Calculated properties

We ran LAK on r2SCAN geometries on an In atom (bonded to 6 O; to 5 O without the defect; 3.74 Å from the defect) at an O vacancy holding one H (charge -1; as H on metal; the missing O was bonded to 2 In and 2 Ga; nearest metals In at 1.6 Å, In at 2.0 Å, Ga at 2.2 Å, Ga at 3.0 Å and Ga at 3.3 Å) in amorphous In-Ga oxide (In:Ga = 2:1) (remark: such values missed their lab check, which had only other elements; a learned potential made the glass; it may ionize in a larger cell; metals trap two of the electrons, and in HSE06 such forms are almost never as stable as charge +1; includes a lasting rearrangement of the glass) and found that its ¹¹⁵In NMR quadrupolar coupling parameter C_Q is 155 MHz.